{"formula": "tetragonal MgPd12Al3", "sg": "P4/mmm", "xc": "r2SCAN", "calculated band gap E_g [eV]": 0.00}
{"formula": "Cs4Na3CeF12", "sg": "Im-3m", "xc": "HSE06", "calculated band gap E_g [eV]": 0.00}